{"formula": "CuKO", "sg": "Cmcm, No. 63", "xc": "DFT-PBEsol", "remark": "doubtful", "hole effective mass m_h* harmonically averaged over directions [m_e]": 0.736}
{"formula": "Au3RbS2", "sg": "P-3m1, No. 164", "xc": "MS1", "hole effective mass m_h* harmonically averaged over directions [m_e]": 0.427}
{"formula": "AuPSe4", "sg": "P-1", "xc": "optB88-vdW", "hole effective mass m_h* harmonically averaged over directions [m_e]": 1.752}
{"formula": "half-Heusler IrZrSb", "xc": "r²SCAN+D3(BJ)+SOC", "hole effective mass m_h* harmonically averaged over directions [m_e]": 0.319}
{"formula": "GaSnO3", "sg": "P-31m", "xc": "DFT-PBEsol", "hole effective mass m_h* harmonically averaged over directions [m_e]": 0.698, "VRH shear modulus G [GPa]": 43.99, "VRH Young's modulus [GPa]": 116.4, "elastic tensor component C11 [GPa]": 225.6, "elastic tensor component C12 [GPa]": 88.19}
{"formula": "Lu2Li2STe3", "sg": "C2, No. 5", "xc": "DFT-r2SCAN", "remark": "doubtful", "hole effective mass m_h* harmonically averaged over directions [m_e]": 1.817}
{"formula": "Al2GaP2N", "sg": "Imm2, No. 44", "xc": "DFT-r2SCAN", "hole effective mass m_h* harmonically averaged over directions [m_e]": 0.353, "VRH shear modulus G [GPa]": 63.30, "VRH Young's modulus [GPa]": 159.8, "ν (Hill average)": 0.262, "empirical Vickers hardness estimate [GPa]": 9.558}
{"formula": "IrRbTe2", "sg": "P-3m1, No. 164", "xc": "HLE17", "remark": "doubtful", "hole effective mass m_h* harmonically averaged over directions [m_e]": 1.823}
{"formula": "Li2YScI8", "sg": "C2/m", "xc": "optB88-vdW", "remark": "doubtful", "hole effective mass m_h* harmonically averaged over directions [m_e]": 0.914}
{"formula": "ScYRb2Se3S", "sg": "Pm, No. 6", "xc": "DFT-PBEsol", "hole effective mass m_h* harmonically averaged over directions [m_e]": 0.420, "VRH shear modulus G [GPa]": 26.24, "VRH Young's modulus [GPa]": 65.32, "frequency of the highest optical mode at Γ in the computed cell [cm⁻¹]": 262.1, "energy of mixing ΔE_mix (reference states: Rb2YScSe4 and Rb2YScS4, both in space group P2/m) [meV/atom]": 1.181, "ν (Hill average)": 0.245}
{"formula": "FrCsKLaI6", "sg": "F-43m", "xc": "DFT-r2SCAN", "remark": "doubtful", "hole effective mass m_h* harmonically averaged over directions [m_e]": 1.416}
{"formula": "NaCl-type sodium bromide", "xc": "LDA+SOC", "hole effective mass m_h* harmonically averaged over directions [m_e]": 0.854}
{"formula": "Al2SnO5", "sg": "Cmcm", "xc": "DFT-PBEsol", "remark": "doubtful", "hole effective mass m_h* harmonically averaged over directions [m_e]": 1.580}
{"formula": "TaNS", "sg": "R-3m, No. 166", "xc": "rev-vdW-DF2", "hole effective mass m_h* harmonically averaged over directions [m_e]": 2.168}
{"formula": "Pb2Ge2SeTe3", "sg": "R-3m, No. 166", "xc": "r²SCAN+rVV10", "hole effective mass m_h* harmonically averaged over directions [m_e]": 0.066}
{"formula": "Cd2SrO3", "sg": "Immm, No. 71", "xc": "r²SCAN+D4", "hole effective mass m_h* harmonically averaged over directions [m_e]": 1.087}
{"formula": "PbTl2I4", "sg": "C2/m, No. 12", "xc": "DFT-r2SCAN", "hole effective mass m_h* harmonically averaged over directions [m_e]": 0.457}
{"formula": "AuNaRb3ICl2", "sg": "Pm, No. 6", "xc": "r²SCAN+D3(BJ)-ATM", "hole effective mass m_h* harmonically averaged over directions [m_e]": 2.215}
{"formula": "B3N2P", "sg": "I-4m2, No. 119", "xc": "vdW-DF3-opt1", "remark": "doubtful", "hole effective mass m_h* harmonically averaged over directions [m_e]": 0.291}
{"formula": "HgMg3Te2Se2", "sg": "Cmm2", "xc": "WC", "hole effective mass m_h* harmonically averaged over directions [m_e]": 0.273}
{"formula": "TlCs4F5", "sg": "I4, No. 79", "xc": "DFT-PBEsol", "hole effective mass m_h* harmonically averaged over directions [m_e]": 2.204, "VRH shear modulus G [GPa]": 10.41, "VRH Young's modulus [GPa]": 27.32, "elastic tensor component C11 [GPa]": 43.62, "elastic tensor component C12 [GPa]": 16.13}
{"formula": "In2GaTeSe2", "sg": "P3m1", "xc": "TASK", "hole effective mass m_h* harmonically averaged over directions [m_e]": 0.354}
{"formula": "HgLi2SiSSe3", "sg": "Cm, No. 8", "xc": "TPSS", "remark": "doubtful", "hole effective mass m_h* harmonically averaged over directions [m_e]": 1.050}
{"formula": "MgSb2", "sg": "I4_122, No. 98", "xc": "DFT-PBEsol", "hole effective mass m_h* harmonically averaged over directions [m_e]": 0.172, "VRH shear modulus G [GPa]": 11.99, "VRH Young's modulus [GPa]": 32.01, "elastic tensor component C11 [GPa]": 36.39, "elastic tensor component C12 [GPa]": 30.73, "elastic tensor component C13 [GPa]": 24.78}